Simulation summary

Formula, Symmetry, Case, Method, Remark, Result
scheelite-type potassium tetraoxotechnetate(VII), -, tungsten substituting for technetium (W_Tc), HSE06, further charges may be stable, charge-state transition level (+/−) referenced to the VBM 1.95 eV; charge-state transition level (+/−) under the CBM 2.82 eV
Ti2YO5 (021), "Pmmn, #59", "terminated by O (out of TiO) over O, Ti (out of TiO) and O", r²SCAN, -, surface energy γ 1.10 J m⁻²
GaInAs2, -, "interstitial antimony (Sb_i) diffusion, ordered zinc-blende, charge state +1", HSE06, "The search reached its limit of time before it had tried every likely hop, so a lower path is likelier than usual", diffusion barrier along [1 0 0] 1.00 eV
AlZr3N, "Cmcm, #63", Ga at infinite dilution, r²SCAN, it replaces Al; with a chemical potential of -1.34 eV for the replaced atom, solution energy relative to the elemental solute -1.77 eV
GaAlN2, Pmc21, "Si on Ga's site, in the growth that favours it most", r2SCAN with HSE06 band edges, -, formation energy in the +1 charge state with the Fermi level at the valence band maximum -2.51 eV; formation energy in the 0 charge state with the Fermi level at the valence band maximum 1.82 eV
CrMnGeO6 (101), "P4_2nm, #102", "terminated by O over Ge, O, O and Mn, from the bulk band edges", r2SCAN+U, -, ionization energy 7.80 eV
AuKS5, "Ibam, #72", hydrogen at an interstitial site (H_i), r2SCAN with HSE06 band edges, -, number of unpaired electrons (q = +1) 0.00; number of unpaired electrons (q = 0) 1; number of unpaired electrons (q = -1) 0.00
elemental silicon, -, fluorine–tellurium defect pair (F_i–Te_Si), HSE06, shallow levels aren't counted, highest stable q 1 e; lowest stable charge state q_min 0 e
Cu2Al2Se3S, C2, N on S's site, r2SCAN with HSE06 band edges, further charges may be stable, charge-state transition level (0/−) referenced to the VBM 0.56 eV; charge-state transition level (0/−) under the CBM 1.90 eV
CuAu-I-type platinum manganese (001), -, "terminated by Mn over Pt and, on the other side, terminated by Pt over Mn", r²SCAN, -, mean surface energy γ 2.28 J m⁻²; directionally averaged mean tensile surface stress f 1.8 N/m
BaTe4O9, "C2/c, #15", "interstitial tellurium (Te_i), at the defect's most favorable μ limit", r2SCAN with HSE06 band edges, further charges may be stable, formation energy in the -2 charge state with the Fermi level at the valence band maximum 8.15 eV; formation energy in the -3 charge state with the Fermi level at the valence band maximum 12.09 eV; formation energy in the -4 charge state with the Fermi level at the valence band maximum 15.27 eV
Sr4RhTaO8, Cmmm, "(010) surface, ending in 2 O over 2 Sr", r²SCAN, -, directionally averaged tensile surface stress 1.7 N/m
In3Sc2YSe6, "C2/m, #12", "yttrium-on-scandium antisite (Y_Sc), at the defect's most favorable μ limit", r2SCAN+rVV10 with HSE06 band edges, -, formation energy with the Fermi level at midgap 0.02 eV
MnCoxNi1−xSi (x = 0.75), "Pnma, #62", randomly substituted solid solution, r²SCAN, -, mean atomic volume 12.0 Å3/atom
monoclinic hafnium dioxide, -, nitrogen–carbon defect pair (N_O–C_O), r²SCAN, a level of C_O–N_O may be missing, metastable charge-state transition level (4+/3+) referenced to the VBM 0.15 eV; metastable charge-state transition level (+/0) referenced to the VBM 2.99 eV; metastable charge-state transition level (0/−) referenced to the VBM 2.89 eV; metastable charge-state transition level (−/2−) referenced to the VBM 3.13 eV; metastable charge-state transition level (2−/3−) referenced to the VBM 2.58 eV
CuCaSF, "P4/nmm, #129", vacancy on the copper sublattice (V_Cu), DD-RSH-CAM, -, charge-state transition level (0/−) referenced to the VBM 0.11 eV; charge-state transition level (0/−) under the CBM 3.71 eV